According to rev-vdW-DF2, the reaction Ru(tmm)(CO)3* + O* → Ru(CH2C(CH)CH2)(CO)3* + OH* on Ru(10-15) (tmm: trimethylenemethane) (remark: this method missed its lab check; a lower path, on which other bonds change too, may exist; only an estimate, as no saddle converged) has an activation barrier with respect to the separately adsorbed reactants of 1.63 eV.
At the r2SCAN+rVV10//rev-vdW-DF2 level, the reaction NH3* + F* → NH2* + HF* on Mo(110) precovered with 7.1 F per nm² (in-plane cell area 1.12 nm²) (remark: the same calculation in rev-vdW-DF2 missed its lab check on clean surfaces' barriers; the layer rearranges into a higher form than its reference, and a lower one may exist) shows an activation barrier with respect to the separately adsorbed reactants of 0.94 eV and a coverage-induced shift of the transition-state energy from its clean-surface value, both relative to the gas phase of 0.07 eV.
According to optB88-vdW//rev-vdW-DF2, the reaction Rh(acac)(CO)2* + H* → Rh(CO)2* + Hacac* on Rh(211) (Hacac: acetylacetone (enol), acac: acetylacetonate) (remark: the same calculation in rev-vdW-DF2 missed its lab check) has an activation barrier with respect to the separately adsorbed reactants of 0.86 eV.
According to r2SCAN+rVV10//rev-vdW-DF2, the elementary step TiCl2* + H* ⟶ TiCl* + HCl* on Al-terminated γ-phase TiAl(110) (remark: the same calculation in rev-vdW-DF2 missed its lab check; the energy of spin polarization is rev-vdW-DF2's; the slab's lower magnetic state isn't used) has an activation barrier with respect to the separately adsorbed reactants of 2.65 eV.
At the r2SCAN+rVV10//rev-vdW-DF2 level, the RuCl2(CO)3 + AlH2 → RuCl(CO)3 + AlH2Cl reaction with all species adsorbed on Al-terminated RuAl(100) (remark: the same calculation in rev-vdW-DF2 missed its lab check; only an estimate, as no saddle converged) shows an activation barrier with respect to the separately adsorbed reactants of 0.71 eV.
According to optB88-vdW//rev-vdW-DF2, the surface reaction Ta(NH2)I(ads) + H(ads) → Ta(NH2)(ads) + HI(ads) on N-terminated ε-TaN(10-11) (remark: the same calculation in rev-vdW-DF2 missed its lab check; only an estimate, as no saddle converged; the top lies below the separated reactants or products) has an activation barrier with respect to the separately adsorbed reactants of 2.45 eV.
According to r2SCAN+rVV10//rev-vdW-DF2, *NiCl2 + *H → *NiCl + *HCl on the mixed Al/Ni-terminated NiAl(110) surface (remark: the same calculation in rev-vdW-DF2 missed its lab check) has an activation barrier with respect to the separately adsorbed reactants of 1.71 eV.
At the RPBE//rev-vdW-DF2 level, the reaction Ir(acac)3* + O* → Ir(acac)2* + CH3C(O)2CHC(CH3)O* on Ir(111) precovered with 5.0 O per nm² (1.61 nm² cell, acac: acetylacetonate) (remark: the barrier may be too low, as DFT didn't follow the whole path; the path may rise further; only an estimate, as no saddle converged) shows an activation barrier with respect to the separately adsorbed reactants of 2.70 eV.
At the r2SCAN+rVV10//rev-vdW-DF2 level, the conversion of adsorbed MoCl4 and adsorbed SiI3 into adsorbed MoCl3 and adsorbed SiClI3 on Si-terminated tetragonal MoSi2(112) (remark: the same calculation in rev-vdW-DF2 missed its lab check; the surface itself rearranges; further bonds break past the saddle) shows an activation barrier with respect to the separately adsorbed reactants of 0.60 eV.
At the optB88-vdW//rev-vdW-DF2 level, the W(CH3)2* + O* → W(CH2)(CH3)* + OH* step on the (110) surface of W (remark: the same calculation in rev-vdW-DF2 missed its lab check) shows an activation barrier with respect to the separately adsorbed reactants of 1.39 eV.